Crystal, Space group, System, Theory, Average volume per atom [Å^3/atom]
Nb2Ni3RhAl6, I4mm, at 10 GPa, r²SCAN+rVV10, 12.9